DFT results

Calculations on O diffusion along the Σ5 (310)[001] symmetric tilt grain boundary in fcc Rh with DFT-PBEsol (remark: the same calculation in r2SCAN missed its lab check) yield an E(substitutional O) − E(most stable O state there) of 0.44 eV and an energy difference between interstitial O and the most stable state of O there of 0.00 eV.